Computed values

HSE run on tetragonal Pd9Y2La (space group No. 123), neutral nitrogen interstitial, 24-atom supercell finished: density of states N(E) averaged over approximately EF ± 0.4 eV = 0.180 states/eV per atom
HSE run on Nb5Ru6Pt (space group Immm) finished: density of states N(E) averaged over approximately EF ± 0.4 eV = 0.437 states/eV per atom
HSE run on Sr2PtNiO6 (space group R-3), La substituting for Sr, 1 in 6 finished: density of states N(E) averaged over approximately EF ± 0.4 eV = 0.222 states/eV per atom, spin polarization ratio near the Fermi energy = 91.02 %, cell spin magnetic moment = 1 μB, largest local magnetic moment (spin contribution) = 1.343 μB
GGA-PBEsol run on monoclinic AlAg2 (space group No. 10), mercury-on-silver substitution (next to 10 Ag and 2 Al), 1 out of 16 finished: density of states N(E) averaged over approximately EF ± 0.4 eV = 0.257 states/eV per atom
revTPSS run on tetragonal AuLa2Sb4 (space group No. 115), tin-on-antimony substitution (site 2 of 3), doped with 25% tin finished: density of states N(E) averaged over approximately EF ± 0.4 eV = 0.527 states/eV per atom
GGA-PBEsol run on damiaoite (In2Pt), sodium-on-platinum substitution, 1 out of 8 finished: density of states N(E) averaged over approximately EF ± 0.4 eV = 0.403 states/eV per atom
SCAN+rVV10 run on Sc3CoIn (space group P63/mmc) finished: density of states N(E) averaged over approximately EF ± 0.4 eV = 0.794 states/eV per atom
GGA-PBEsol run on Ru4Cu3Al7 (space group P4/mmm), Ga substituting for Al (site 3 of 4), 7.14% Ga finished: density of states N(E) averaged over approximately EF ± 0.4 eV = 0.339 states/eV per atom
DFT-LDA run on orthorhombic Al6Fe (space group No. 63), cobalt-on-aluminum substitution (site 3 of 3), 1 out of 24 finished: density of states N(E) averaged over approximately EF ± 0.4 eV = 0.366 states/eV per atom
TASK run on trigonal Al3Cu2 (space group No. 164), silver-on-aluminum substitution (11-fold site), 1 out of 18 finished: density of states N(E) averaged over approximately EF ± 0.4 eV = 0.212 states/eV per atom
r²SCAN run on tetragonal AlCuSc2 (space group No. 123), neutral aluminum vacancy, 32-atom supercell finished: density of states N(E) averaged over approximately EF ± 0.4 eV = 0.719 states/eV per atom
HSE12 run on tetragonal Ga2MgCa (space group No. 123), tin-on-gallium substitution, 1 out of 16 finished: density of states N(E) averaged over approximately EF ± 0.4 eV = 0.279 states/eV per atom
r²SCAN run on monoclinic Ga5InN5As (space group No. 8), neutral nitrogen vacancy (site 4 of 5), 36-atom supercell finished: density of states N(E) averaged over approximately EF ± 0.4 eV = 0.107 states/eV per atom
GGA-PBEsol run on hexagonal PdLaAs (space group No. 194) (remark: doubtful: the average over energy may be far from the value at the Fermi level itself, and can even change the other way) finished: density of states N(E) averaged over approximately EF ± 0.4 eV = 0.470 states/eV per atom
vdW-DF2 run on Ga2AlN2As (space group P3m1) finished: density of states N(E) averaged over approximately EF ± 0.4 eV = 0.110 states/eV per atom
GGA-PBEsol run on orthorhombic TaZr3Mg5 (space group No. 44) finished: density of states N(E) averaged over approximately EF ± 0.4 eV = 0.707 states/eV per atom, Voigt–Reuss–Hill shear modulus = 32.49 GPa, Hill Young's modulus EH = 82.71 GPa, highest zone-center phonon frequency of the computed cell = 250.4 cm-1, ΔE_mix vs. I4/mmm Mg5Zr4 and I4/mmm Mg5Ta4 = 10.00 meV per atom, Hill-averaged Poisson ratio = 0.273
r²SCAN run on tetragonal CuAu4 (space group No. 139), neutral gold-on-copper antisite defect, 25-atom supercell (remark: doubtful) finished: density of states N(E) averaged over approximately EF ± 0.4 eV = 0.248 states/eV per atom
vdW-DF3-opt1 run on La9AlSn2 (space group P4/mmm) finished: density of states N(E) averaged over approximately EF ± 0.4 eV = 1.247 states/eV per atom
r²SCAN run on tetragonal Pt2MoNb5 (space group No. 115) finished: density of states N(E) averaged over approximately EF ± 0.4 eV = 1.030 states/eV per atom, ΔE_mix vs. Pm-3n Mo3Pt and Pm-3n Nb3Pt = -4.531 meV per atom
SG4 run on orthorhombic VMo3S4Se4 (space group No. 44) finished: density of states N(E) averaged over approximately EF ± 0.4 eV = 0.317 states/eV per atom
GGA-PBEsol run on hexagonal Zn6Pt3Ba2 (space group No. 189) finished: density of states N(E) averaged over approximately EF ± 0.4 eV = 0.398 states/eV per atom, Voigt–Reuss–Hill shear modulus = 22.53 GPa, Hill Young's modulus EH = 60.36 GPa, elastic stiffness constant C11 = 108.7 GPa, elastic stiffness constant C12 = 54.48 GPa, elastic stiffness constant C13 = 44.26 GPa
r²SCAN+D3(BJ)-ATM run on monoclinic Sn3Cu11LiY6Ge9 (space group No. 3) finished: density of states N(E) averaged over approximately EF ± 0.4 eV = 0.303 states/eV per atom
GAM run on monoclinic Al4Mo (space group No. 8) (remark: doubtful: this method may have relaxed the cell to another structure than the given one) finished: density of states N(E) averaged over approximately EF ± 0.4 eV = 0.383 states/eV per atom
r²SCAN+rVV10 run on LaHfCo10 (space group Pmmm), neutral Co vacancy (site 2 of 5), 24-atom cell finished: density of states N(E) averaged over approximately EF ± 0.4 eV = 0.896 states/eV per atom, spin polarization ratio near the Fermi energy = -60.22 %, cell spin magnetic moment = 28.47 μB, largest local magnetic moment (spin contribution) = 1.817 μB
SOGGA run on trigonal Ag3Pd2Pt (space group No. 164), copper-on-palladium substitution (next to 6 Ag and 6 Pd), doped with 25% copper (remark: doubtful) finished: density of states N(E) averaged over approximately EF ± 0.4 eV = 0.498 states/eV per atom
r²SCAN run on cubic AgTeF6 (space group No. 225), neutral silver vacancy, 32-atom supercell finished: density of states N(E) averaged over approximately EF ± 0.4 eV = 0.195 states/eV per atom
DFT-LDA run on tetragonal Al2CuZr (space group No. 123), gallium-on-aluminum substitution, 1 out of 16 finished: density of states N(E) averaged over approximately EF ± 0.4 eV = 0.403 states/eV per atom
r²SCAN+SOC run on NbWMo6 (space group P4/mmm), neutral W vacancy, 32-atom cell finished: density of states N(E) averaged over approximately EF ± 0.4 eV = 0.593 states/eV per atom
r²SCAN run on β1-AlCu3 (space group No. 225) finished: density of states N(E) averaged over approximately EF ± 0.4 eV = 0.257 states/eV per atom
mBEEF run on Ti2S3Te (space group Pm) finished: density of states N(E) averaged over approximately EF ± 0.4 eV = 0.343 states/eV per atom
r²SCAN run on tetragonal Pd5PtAs (space group No. 123), neutral palladium vacancy (11-fold site), 28-atom supercell finished: density of states N(E) averaged over approximately EF ± 0.4 eV = 0.749 states/eV per atom
HSE12 run on hexagonal Ti (space group No. 191), substitutional platinum (14-fold site), 1 out of 36 finished: density of states N(E) averaged over approximately EF ± 0.4 eV = 0.495 states/eV per atom